[GGA-PBEsol] Dion–Jacobson layered perovskite CsSr2Nb3O10: theoretical min. direct gap = 1.863 eV
[HSE] Sr2BeN2 (space group I4/mmm), on the lattice of Ca2BeN2: theoretical min. direct gap = 2.063 eV
[HSE] YAlO3 (space group Pnma), -2.4% biaxial strain in the (001) plane: theoretical min. direct gap = 7.068 eV
[HSE12] SrCa2NAs (space group P4/mmm), on the lattice of SrCa2NSb: theoretical min. direct gap = 1.280 eV
[HSE12s] Mg2ZnS3 (space group P-3m1), on the lattice of Mg2ZnSe3: theoretical min. direct gap = 2.985 eV
[vdW-DF-cx] CdHgZn2Se4 (space group P-42m): theoretical min. direct gap = 0.414 eV
[GGA-PBEsol] SrZrSO6 (space group P312): theoretical min. direct gap = 2.365 eV
[HSE] BeHgCdSe3 (space group Imm2): theoretical min. direct gap = 1.325 eV, orientationally averaged effective hole mass (harmonic average) = 0.259 m₀